DFT results

wurtzite AlN (space group P63mc), Ge on Al's site next to a vacancy of Al, charge +1, spin 3/2, about Cs symmetry, nucleus: Al with 4 N at 1.87 to 1.88 Å, 1.88 Å from the atom with the most spin, mean of 2 alike / PBEsol on HSE06 geometries (remark: the sign means little, as η is near 1) / quadrupole coupling constant C_Q(²⁷Al): -2.80 MHz
hexagonal silicon carbide (SiC) (space group #186), 6H polytype, in shear on (0001) along [2-1-10], other stresses relaxed / r²SCAN / ΔV/V_0 at shear strain γ = 21%: -0.4 % / ΔV/V_0 at shear strain γ = 24.5%: -0.7 % / ΔV/V_0 at shear strain γ = 28%: -1.0 % / ΔV/V_0 at shear strain γ = 31.5%: -1.6 %
amorphous InGaO_x (In/Ga = 1/5), O atom (neighbours Ga at 1.85 Å (which has 4 O), Ga at 1.99 Å (5 O), In at 2.25 Å (6 O)), defect-free, quenched sample 4, 1 eV broadening, energy scale calibrated to ZnO's measured peak / r2SCAN with a full core hole (remark: such values missed their lab check; a learned potential made the glass) / photon energy at which the O K-edge absorption cross section first reaches 0.25 Mb: 531.83 eV / normalized first moment of the O K-edge XAS spectrum over 528–548 eV: 538.63 eV / location of the 1st of 4 maxima in the O K-edge absorption cross-section: 533.4 eV / O K-edge absorption peak energy (2nd of 4 peaks): 536.5 eV / O K-edge absorption peak energy (3rd of 4 peaks): 539.6 eV / O K-edge XAS peak position (4th of 4 peaks): 545.8 eV
AcBbA BcCaB to AcBbA CaAbC sliding transition in a bilayer of α-In2Se3-type In2S3 with the fourfold sides facing, under a vertical pressure of 4 GPa, sites lettered from the bottom, anions in capitals / r2SCAN+rVV10 (remark: not checked against measurements) / magnitude of the vacuum-level difference across a freestanding α-In2Se3-type In2S3 layer on this lattice: 1.64 V
pristine (10-10)-oriented slab of wurtzite-phase ZnO, O atom (in C2H3O2; bonded to C, and to Zn of the surface; one of 2 alike) of reacted acetic acid (split into C2H3O2 (on Zn) and H (on O)), coverage 0.75 per nm² / r2SCAN ΔSCF on r2SCAN+rVV10 geometries (remark: not checked against measurements; other products may be lower) / ΔBE(O 1s) vs. O bonded to C in AcOH(g): -1.19 eV / initial-state contribution to the O 1s core-level shift relative to O bonded to C in gas-phase AcOH: 0.61 eV / O 1s BE shift due to final-state effects, referenced to O bound to C in AcOH vapor: -1.80 eV
oxygen vacancy in amorphous indium–tantalum oxide (In:Ta atomic ratio 5:1), mean over sites / r²SCAN (remark: a learned potential made the glass; probably too shallow; leaves out levels buried in the valence band, so may be too shallow; some of its traps are shallow in r2SCAN, and may ionise in a larger cell) / filled KS defect level vs. CBM, q = 0: -0.74 eV
gaseous Ru(CO)4(py), name: tetracarbonyl(pyridine)ruthenium / ωB97X-D3(BJ) / zero point energy (ZPE): 3.410 eV
clean (111) facet of bixbyite-structured In2O3, C atom (bonded to O and 2 C, and to O of the surface) of intact adsorbed hexafluoroacetylacetone (enol), coverage 0.56 per nm² / r2SCAN ΔSCF on r2SCAN+rVV10 geometries (remark: not checked against measurements) / C 1s core-level shift vs. gas-phase hexafluoroacetylacetone (reference C bonded to O and 2 C, 1.23, 1.43 and 1.54 Å from its non-H neighbours): -0.89 eV / initial-state part of the C 1s shift (relative to C bonded to O and 2 C in gaseous Hhfac, 1.23, 1.43 and 1.54 Å from its heavy neighbours): 0.34 eV / final-state (screening) part of the C 1s shift (relative to C bonded to O and 2 C in gaseous Hhfac, 1.23, 1.43 and 1.54 Å from its heavy neighbours): -1.23 eV
hexagonal gallium(III) nitride, N-site P complexed with a H interstitial defect (P_{N}–H_{i}), net spin 1 μB at charge 0 and 0 μB at charge -1, in a metastable form at charge 0 / DD-r2SCAN (remark: one charge is never the lowest (negative U)) / trap level E_t − E_v (0/−): 1.95 eV / trap depth E_c − E_t (0/−): 1.74 eV
amorphous SiO2 with one OH group to six Si (modelled as Si36O75H6), one NO molecule, at one cell's bottleneck, centred 2.35 Å from the nearest atom of the undisturbed glass, closest contact N to O 2.58 Å / r2SCAN on r2SCAN+rVV10 geometries (remark: not checked against measurements; the glass is a bond-switching model; the search can miss sites where the gas takes an electron or reacts) / E_TS − E_gas for permeation (TS: highest point of the easiest path through the glass, gas: free-gas reference state): 0.31 eV / activation energy for diffusion, from the most stable site to the top of the easiest path through the glass: 0.48 eV
bare (111)-oriented aluminum surface, ordered monolayer of the alcohol C12H26O (R-OH → RO* + ½ H2, R = dodecyl), 3.63 molecules per nm², 1 per cell / rev-vdW-DF2 (remark: not checked against measurements) / bare-substrate work function: 4.30 eV
substitutional Mn on the Mo site with an adjacent H adatom in freestanding single-layer 2H-MoTe2 / HSE06 (remark: the same atoms are lower as another defect; such sites, shapes and spins missed their lab check) / vertical height of H above the outermost atomic layer of the monolayer, charge state -2: 1.33 Å / Bader partial charge on the H atom, cell charge -2: -0.26 e